At the r²SCAN ΔSCF level, an In atom (with a share of the trapped electrons; neighbours O at 2.03, 2.14, 2.29 and 2.37 Å; nearest metal In at 2.76 Å; 2.09 Å from the defect) at an O vacancy (charge 0; the missing O was bonded to 2 In and 2 Zn; nearest metals In at 2.1 Å, In at 2.1 Å, Zn at 2.5 Å, Zn at 2.6 Å and Ga at 3.7 Å) in low-density amorphous InGaZnO$_{4}$ (5.24 g/cm³) (remark: not checked against measurements; a learned potential made the glass; includes a lasting rearrangement of the glass) shows a core-level In 3d binding-energy shift (relative to its element's mean in the defect-free film) of 0.26 eV.